AgNiO2 (C2/c), (001) surface, 7.4 Å film
functional: HSE06 hybrid DFT
electron affinity: 4.83 eV

Cs2HgSnTe4(100) surface (I-42m, no. 121), 13.5 Å thick film
functional: HISS
electron affinity: 3.77 eV

K2UF6 (P-62m), (10-10) surface, 22.7 Å film
functional: HSE06 hybrid DFT
electron affinity: 1.62 eV

ordered In0.8Ga0.2P0.6As0.4(100) surface (Imm2, no. 44), 6.2 Å thick film
functional: DFT (PBEsol)
electron affinity: 4.67 eV

Ba4PbAt4, (001) film, approximately 11 Å thick, indexed in the ordered unit cell, with Cl on the outermost At sites
functional: DFT (PBEsol)
electron affinity: 2.09 eV

CaY2As2(100) surface (P4/mbm, no. 127), 7.8 Å thick film
functional: HSE06 hybrid DFT
remark: doubtful: this k-mesh is coarse for a metal
electron affinity: 3.21 eV

europium(II) hydride (EuH2) (Pnma, no. 62), (010) surface plane, 3.6 Å thick film
functional: r2SCAN meta-GGA
electron affinity: 2.00 eV

rubidium calcium chloride (RbCaCl3) (P4/mbm, no. 127), (100) surface plane, 11.0 Å thick film
functional: r2SCAN meta-GGA
electron affinity: 1.83 eV

Li2TlCl3(010) surface (Immm, no. 71), 12.8 Å thick film
functional: HISS
electron affinity: 2.63 eV

SnZrO3 (R-3, no. 148), sheet, layer count 2
functional: r²SCAN+rVV10
electron affinity: 2.62 eV

potassium hexafluoroiridate(V) (KIrF6) (R-3m, no. 166), (11-20) surface plane, 7.6 Å thick film
functional: HSE06 hybrid DFT
electron affinity: 6.64 eV

Nb2W2O11 (R-3m), sheet, 1 layer
functional: rVV10
electron affinity: 6.62 eV

TaOI2, sheet
functional: HISS
electron affinity: 3.65 eV

NaAuC2(110) surface (P4/mmm, no. 123), 7.9 Å thick film
functional: HSE06 hybrid DFT
electron affinity: 3.58 eV

magnesium cyanamide (MgCN2) (I-42d, no. 122), (110) surface plane, 6.3 Å thick film
functional: DFT (PBEsol)
electron affinity: 2.20 eV

CuZn2P2O8(001) surface (P-1, no. 2), 12.3 Å thick film
functional: BEEF-vdW
electron affinity: 6.62 eV

ordered Cd0.6Hg0.4S(010) surface (Imm2, no. 44), 10.3 Å thick film
functional: DFT (PBEsol)
electron affinity: 4.65 eV

GaAl3BAs5(100) surface (Imm2, no. 44), 3.9 Å thick film
functional: HSE06 hybrid DFT
electron affinity: 3.61 eV

RbCrCl3(110) surface (C2/c, no. 15), 12.0 Å thick film
functional: HSE06 hybrid DFT
remark: not the ground state
electron affinity: 1.97 eV

CuGeO3, Li substituting for Cu in a sheet, 1 in 6
functional: BLYP
electron affinity: 6.22 eV

ordered W0.8Mo0.2S1.4Se0.6 (Cm, no. 8), sheet, 1 layer thick
functional: HSE06+D3(BJ)
remark: doubtful
electron affinity: 3.81 eV

ordered MgS0.5Se0.5(010) surface (Pmmn, no. 59), 10.6 Å thick film
functional: DFT (PBEsol)
electron affinity: 3.05 eV

HfMoO4 (I41/amd), (110) surface, 5.3 Å film
functional: N12
electron affinity: 3.17 eV

SrVO3(010) surface (P2_1/m, no. 11), 5.9 Å thick film
functional: DFT (PBEsol)
electron affinity: 2.22 eV

SrNiF4, (010) film, around 7 Å in thickness, indices relative to the ordered structure's axes
functional: HSE12s
remark: not the ground state
electron affinity: 1.60 eV

Mo2S3Se (Pmc21), sheet, 2 layers
functional: rVV10
remark: doubtful
electron affinity: 4.97 eV

WTiO4 (P21), (001) surface, 15.2 Å film
functional: HSE06 hybrid DFT
electron affinity: 5.54 eV

MgBe2P2(11-20) surface (P-3m1, no. 164), 10.9 Å thick film
functional: WC
electron affinity: 3.72 eV

CrPS3Te, Co-on-Cr substitution in a sheet, 1/6 substitution
functional: DFT (PBEsol)
electron affinity: 5.22 eV

ordered In0.5Ga0.5Se (Imm2, no. 44), sheet, layer count 2
functional: HSE06+D3
electron affinity: 4.03 eV

Sr3AsSb(100) surface (Pmmn, no. 59), 4.7 Å thick film
functional: mBEEF
electron affinity: 2.56 eV

CuVO3(010) surface (Cm, no. 8), 7.8 Å thick film
functional: vdW-DF2
electron affinity: 5.33 eV